DFT results

At the DFT-PBE level, a (100)-oriented slab of ordered Hf₀.₅Zr₀.₅Si (~11 Å thick, indexed on the ordered crystal's axes) shows a near-Fermi-level density of states (DOS, window half-width ≈ 0.2 eV) of 0.519 states/eV per atom.

According to PW91, hexagonal molybdenum monophosphide(11-20) (9.7 Å thick film) has a near-Fermi-level density of states (DOS, window half-width ≈ 0.2 eV) of 0.905 states/eV per atom.

At the DFT-r2SCAN level, orthorhombic La1 Ni1 Si2(001) [Cmcm, orthorhombic] (8.2 Å thick film) shows a near-Fermi-level density of states (DOS, window half-width ≈ 0.2 eV) of 0.543 states/eV per atom.

At the revPBE level, tetragonal Ag1 In1 Ti2 [P4mm, tetragonal] shows a near-Fermi-level density of states (DOS, window half-width ≈ 0.2 eV) of 0.984 states/eV per atom and a mean carrier speed at the Fermi energy of 2.594 10⁵ m/s.

According to DFT-PBEsol, the (10-10) surface of CuBi [P63/mmc] (3.8 Å film) has a near-Fermi-level density of states (DOS, window half-width ≈ 0.2 eV) of 0.209 states/eV per atom.

At the PBE+D3(BJ) level, a 2D form of monoclinic Pd1 S6 Ta2 [C2/m, monoclinic] (number of layers: 2) shows a near-Fermi-level density of states (DOS, window half-width ≈ 0.2 eV) of 0.150 states/eV per atom.

At the DFT-PBEsol level, elemental bismuth-I(10-11) (11.1 Å thick film) (remark: doubtful) shows a near-Fermi-level density of states (DOS, window half-width ≈ 0.2 eV) of 0.142 states/eV per atom.

According to r2SCAN+rVV10, tetragonal C1 N1 Ti1 Zr1(110) [P4/mmm, tetragonal] (6.7 Å thick film) has a near-Fermi-level density of states (DOS, window half-width ≈ 0.2 eV) of 0.288 states/eV per atom.

According to LDA (VWN), trigonal GeSe₂ (germanium(IV) selenide) [P-3m1, trigonal] has a near-Fermi-level density of states (DOS, window half-width ≈ 0.2 eV) of 0.334 states/eV per atom and a mean carrier speed at the Fermi energy of 3.496 10⁵ m/s.

At the vdW-DF-cx level, orthorhombic C1 Si3 Sn2(010) [Imm2, orthorhombic] (17.7 Å thick film) shows a near-Fermi-level density of states (DOS, window half-width ≈ 0.2 eV) of 0.224 states/eV per atom.

According to DFT-PBEsol, tetragonal ordered Zr₀.₅Ti₀.₅Cu(110) [P4/mmm, tetragonal] (8.9 Å thick film) has a near-Fermi-level density of states (DOS, window half-width ≈ 0.2 eV) of 1.200 states/eV per atom and a maximum atom-resolved spin moment of 0.051 Bohr magnetons.

According to DFT-r2SCAN, trigonal In1 Pd1 Sn1(11-20) [P3m1, trigonal] (5.1 Å thick film) (remark: doubtful) has a near-Fermi-level density of states (DOS, window half-width ≈ 0.2 eV) of 0.610 states/eV per atom.

At the PW91 level, WMoN2 [P63/mmc] shows a near-Fermi-level density of states (DOS, window half-width ≈ 0.2 eV) of 0.360 states/eV per atom.

At the WC level, a (001)-oriented slab of NbC (columbium carbide) (approximately 11 Å thick, with Ti on the outermost Nb sites) shows a near-Fermi-level density of states (DOS, window half-width ≈ 0.2 eV) of 0.424 states/eV per atom.

According to DFT-PBEsol, the (001) surface of rock-salt SnAs [Fm-3m] (8.6 Å film) (remark: doubtful) has a near-Fermi-level density of states (DOS, window half-width ≈ 0.2 eV) of 0.583 states/eV per atom.

At the DFT-PBEsol level, beta1-trinickel silicide(111) (6.0 Å thick film) shows a near-Fermi-level density of states (DOS, window half-width ≈ 0.2 eV) of 1.012 states/eV per atom.

According to DFT-r2SCAN, B2 ZrRu(110) (13.7 Å thick film) has a near-Fermi-level density of states (DOS, window half-width ≈ 0.2 eV) of 0.571 states/eV per atom.

At the DFT-PBEsol level, a (110)-oriented slab of In1 Pb1 Te2 (~13 Å thick ({100} of the parent cubic lattice), outermost Pb replaced by Sn) (remark: doubtful) shows a near-Fermi-level density of states (DOS, window half-width ≈ 0.2 eV) of 0.366 states/eV per atom.

According to DFT-PBE, the (001) surface of MnGe [P213] (7.1 Å film) has a near-Fermi-level density of states (DOS, window half-width ≈ 0.2 eV) of 0.710 states/eV per atom, a spin polarisation in the vicinity of the Fermi level of -4.38 % and a maximum atom-resolved spin moment of 3.005 Bohr magnetons.

At the DFT-PBE level, tetragonal Ge1 Mg1 Mn1(100) [P4/nmm, tetragonal] (9.7 Å thick film) shows a near-Fermi-level density of states (DOS, window half-width ≈ 0.2 eV) of 0.763 states/eV per atom, a spin polarisation in the vicinity of the Fermi level of -14.99 % and a maximum atom-resolved spin moment of 2.906 Bohr magnetons.

At the DFT-r2SCAN level, tetragonal Ag1 Cu1(110) [P4/nmm, tetragonal] (7.9 Å thick film) (remark: doubtful: the k-mesh, or the interpolation on it, may be too coarse) shows a near-Fermi-level density of states (DOS, window half-width ≈ 0.2 eV) of 0.341 states/eV per atom.

According to DFT-PBE, trigonal Mo1 N2 Ta1 [P-3m1, trigonal] has a near-Fermi-level density of states (DOS, window half-width ≈ 0.2 eV) of 0.397 states/eV per atom and a mean carrier speed at the Fermi energy of 6.105 10⁵ m/s.

According to DFT-PBE, the (10-11) surface of RhCo [R-3m] (9.0 Å film) has a near-Fermi-level density of states (DOS, window half-width ≈ 0.2 eV) of 1.454 states/eV per atom, a spin polarisation in the vicinity of the Fermi level of -19.18 % and a maximum atom-resolved spin moment of 1.830 Bohr magnetons.

According to DFT (LDA), the (111) surface of Sr2CoH6 [Fm-3m] (4.3 Å film) has a near-Fermi-level density of states (DOS, window half-width ≈ 0.2 eV) of 0.363 states/eV per atom.